Calculated properties

Q: What does r²SCAN+rVV10 give for ThAsN (space group No. 129)?
A: The ρ is 8.48 g cm⁻³, the signed distance to the hull of all other phases (positive above) is 36 meV per atom, the cohesive energy is 6.27 eV/atom and the density of states at the Fermi level is 0.22 per eV per atom.

Task: estimate the r2SCAN meta-GGA result for lithium hexahydridoplatinate(IV) (space group No. 225).
Answer: ρ 4.77 g cm⁻³, signed distance to the hull of all other phases (positive above) -52 meV per atom and cohesive energy 2.96 eV/atom

Q: What does r²SCAN+rVV10 give for LiZnSi (space group No. 187)?
A: The ρ is 3.69 g cm⁻³, the cohesive energy is 2.90 eV/atom and the density of states at the Fermi level is 0.144 per eV per atom.

Q: What does r²SCAN+rVV10 give for KLi$_{2}$BAs$_{2}$ (space group No. 139)?
A: The ρ is 2.68 g cm⁻³, the signed distance to the hull of all other phases (positive above) is 113 meV per atom and the cohesive energy is 3.26 eV/atom.

Q: What does r²SCAN+rVV10 give for InSb$_{3}$Te$_{2}$ (space group No. 164)?
A: The ρ is 6.79 g cm⁻³, the signed distance to the hull of all other phases (positive above) is 87 meV per atom, the cohesive energy is 2.78 eV/atom and the density of states at the Fermi level is 0.29 per eV per atom.

Q: What does r²SCAN+rVV10 give for Cs$_{2}$HgS (space group No. 156)?
A: The ρ is 4.35 g cm⁻³ and the cohesive energy is 2.15 eV/atom.

Q: What does r²SCAN+rVV10 give for PbCl2-type barium diiodide?
A: The ρ is 5.19 g cm⁻³ and the cohesive energy is 3.81 eV/atom.
Experimentally, it has a density of 5.15 g/cm³ (C23) and a cohesive energy of 3.55 eV per atom (heats of formation).

Task: estimate the r2SCAN meta-GGA result for CaAuBi (space group No. 216).
Answer: ρ 8.99 g cm⁻³, signed distance to the hull of all other phases (positive above) -118 meV per atom, cohesive energy 3.41 eV/atom and density of states at the Fermi level 0.09 per eV per atom

Q: What does r²SCAN+rVV10 give for indium telluride chloride (space group No. 11)?
A: The ρ is 4.79 g cm⁻³ and the cohesive energy is 3.00 eV/atom.

Task: estimate the r²SCAN+rVV10 result for La$_{7}$Lu (space group No. 187).
Answer: ρ 6.70 g cm⁻³, cohesive energy 4.27 eV/atom and density of states at the Fermi level 1.09 per eV per atom

Q: What does r²SCAN+rVV10 give for CaTe$_{2}$O$_{5}$ (space group No. 42)?
A: The ρ is 5.37 g cm⁻³ and the cohesive energy is 4.37 eV/atom.

Task: estimate the r2SCAN meta-GGA result for dithorium oxide phosphate (space group No. 64).
Answer: ρ 5.15 g cm⁻³, signed distance to the hull of all other phases (positive above) 9 meV per atom and cohesive energy 6.69 eV/atom

Q: What does DFT (PBEsol) give for Ca$_{2}$ScTaO$_{6}$ (space group No. 146)?
A: The ρ is 5.42 g cm⁻³.

Task: estimate the r²SCAN+U result for NaLi$_{2}$FeF$_{6}$ (space group No. 146).
Answer: ρ 3.16 g cm⁻³

Task: estimate the r2SCAN meta-GGA result for AgTaS$_{2}$ (space group No. 187).
Answer: ρ 7.75 g cm⁻³, signed distance to the hull of all other phases (positive above) 14 meV per atom, cohesive energy 5.08 eV/atom and density of states at the Fermi level 0.14 per eV per atom

Q: What does r2SCAN meta-GGA give for Mg3Hg4Sn (space group P4/mmm)?
A: The ρ is 9.43 g cm⁻³, the cohesive energy is 1.40 eV/atom and the density of states at the Fermi level is 0.342 per eV per atom.

Q: What does r²SCAN+rVV10 give for ZnC2O4 (space group P21/c)?
A: The ρ is 3.62 g cm⁻³, the signed distance to the hull of all other phases (positive above) is 85 meV per atom and the cohesive energy is 5.44 eV/atom.

Q: What does r²SCAN+rVV10 give for K$_{2}$ZrSnTe$_{4}$ (space group No. 15)?
A: The ρ is 4.40 g cm⁻³, the signed distance to the hull of all other phases (positive above) is 67 meV per atom and the cohesive energy is 3.59 eV/atom.

Q: What does r2SCAN meta-GGA give for strontium metaniobate (space group No. 147)?
A: The ρ is 4.72 g cm⁻³, the signed distance to the hull of all other phases (positive above) is 26 meV per atom and the cohesive energy is 6.63 eV/atom.
As measured, SrNb2O6 (monoclinic, P21/c) has a density of 5.11 g/cm³ (298 K).

Q: What does r2SCAN meta-GGA give for NaNi$_{2}$S$_{3}$ (space group No. 164)?
A: The ρ is 3.59 g cm⁻³, the signed distance to the hull of all other phases (positive above) is 21 meV per atom and the cohesive energy is 3.87 eV/atom.

Q: What does r²SCAN+rVV10 give for KBrCl (space group No. 139)?
A: The ρ is 2.65 g cm⁻³, the signed distance to the hull of all other phases (positive above) is 11 meV per atom and the cohesive energy is 2.76 eV/atom.

Q: What does r²SCAN+rVV10 give for Cs$_{2}$TiO$_{2}$F$_{2}$ (space group No. 8)?
A: The ρ is 5.07 g cm⁻³, the signed distance to the hull of all other phases (positive above) is 89 meV per atom and the cohesive energy is 5.03 eV/atom.

Q: What does DFT (PBEsol) give for Y$_{2}$TiAl$_{3}$ (space group No. 166)?
A: The ρ is 4.16 g cm⁻³ and the density of states at the Fermi level is 0.65 per eV per atom.

Task: estimate the r2SCAN meta-GGA result for NaLiAs$_{2}$ (space group No. 14).
Answer: ρ 3.45 g cm⁻³ and cohesive energy 2.64 eV/atom

Task: estimate the r²SCAN+rVV10 result for Sr$_{2}$GaSnN (space group No. 11).
Answer: ρ 4.96 g cm⁻³, signed distance to the hull of all other phases (positive above) -13 meV per atom, cohesive energy 3.85 eV/atom and density of states at the Fermi level 0.06 per eV per atom

Q: What does r2SCAN meta-GGA give for Mg$_{4}$Rh$_{2}$H$_{11}$ (space group No. 99)?
A: The ρ is 3.65 g cm⁻³, the signed distance to the hull of all other phases (positive above) is 43 meV per atom, the cohesive energy is 2.87 eV/atom and the density of states at the Fermi level is 0.13 per eV per atom.

Task: estimate the r2SCAN meta-GGA result for CuBe$_{2}$GaSe$_{4}$ (space group No. 82).
Answer: ρ 5.02 g cm⁻³, signed distance to the hull of all other phases (positive above) 18 meV per atom and cohesive energy 3.79 eV/atom

Q: What does r²SCAN+rVV10 give for K$_{2}$CuAs (space group No. 63)?
A: The ρ is 3.32 g cm⁻³, the signed distance to the hull of all other phases (positive above) is -27 meV per atom and the cohesive energy is 2.70 eV/atom.

Task: estimate the r2SCAN meta-GGA result for TiBeSi (space group No. 194).
Answer: ρ 3.74 g cm⁻³, signed distance to the hull of all other phases (positive above) 36 meV per atom, cohesive energy 4.94 eV/atom and density of states at the Fermi level 0.24 per eV per atom

Q: What does r²SCAN+rVV10 give for LaBi$_{2}$O$_{4}$Cl (space group No. 123)?
A: The ρ is 7.76 g cm⁻³, the signed distance to the hull of all other phases (positive above) is -57 meV per atom and the cohesive energy is 5.00 eV/atom.

Task: estimate the vdW-DF-cx result for SnGeO$_{3}$ (space group No. 148).
Answer: ρ 5.38 g cm⁻³

Q: What does r²SCAN+rVV10 give for Cs$_{2}$SrHgBr$_{6}$ (space group No. 87)?
A: The ρ is 4.65 g cm⁻³, the signed distance to the hull of all other phases (positive above) is 35 meV per atom and the cohesive energy is 3.02 eV/atom.